Calculated properties

According to r²SCAN, ordered Ga0.75Al0.25N (Pmm2) has a length of lattice vector a of 3.158 angstrom, a b-axis length of 6.317 angstrom and a lattice parameter c of 4.463 angstrom.

At the LDA level, a neutral vacant Zn site (Va_Zn) (site 1 of 5) in ordered Cd0.25Hg0.125Zn0.625S (P1) (32-atom cell) shows a theoretical max. energy gap near EF of 1.437 eV and a theoretical HOMO-LUMO gap of 0.000 eV.

At the PBEsol+D3(BJ) level, ordered Si0.5Ge0.5S2 (P21) shows an effective mass of electrons of 0.97 m_0.

At the GGA-PBEsol level, a neutral vacant Co site (Va_Co) in Co4SnSb12 (Im-3) (34-atom cell) shows a density of states within about 0.4 eV of the Fermi energy of 0.410 states/eV per atom.

According to HSE06, a neutral vacant O site (Va_O) (site 2 of 3) in La4Sb3O4 (C2) (33-atom cell) has a density of states within about 0.4 eV of the Fermi energy of 0.184 states/eV per atom.

At the GGA-PBEsol level, a (11-20) thin film of GdCuO2 (about 7 Å thick (on the ordered crystal's own axes), with La for the outermost Gd) shows a VBM depth below vacuum of 3.26 eV.

According to r²SCAN, a W dopant on a Ta site (W_Ta) (3-fold site) in Ta4AlC3 MAX phase (12.5% W) has a density of states within about 0.4 eV of the Fermi energy of 0.334 states/eV per atom.

At the LDA level, HfGeO4 (I41/amd) shows a theoretical band gap Eg of 4.16 eV.

At the GGA-PBEsol level, a Si dopant on a Ga site (Si_Ga) in TiCoPtGa (R3m) (1 in 8) shows a density of states within about 0.4 eV of the Fermi energy of 0.605 states/eV per atom, a spin polarisation in the vicinity of the Fermi level of -0.71 %, a total magnetic moment per cell of 0.155 Bohr magnetons and a largest atomic spin magnetic moment of 1.256 Bohr magnetons.

At the GGA-PBEsol level, TlInSe(100) (C2/m) (16.2 Å film) shows a work function of 3.53 eV.

At the GGA-PBEsol level, the (11-20) surface of Ti2InN (P63/mmc) (4.6 Å film) shows a density of states within about 0.2 eV of the Fermi energy of 0.513 states/eV per atom.

According to rVV10, a Cd dopant on a Mg site (Cd_Mg) (next to 4 Ir, 4 Mg and 3 Si) in ordered Mg1.5Zn0.5IrSi (P3m1) (1 in 12) (remark: doubtful: it includes the strain energy of another functional's geometry) has a ΔE_sub of 0.68 eV.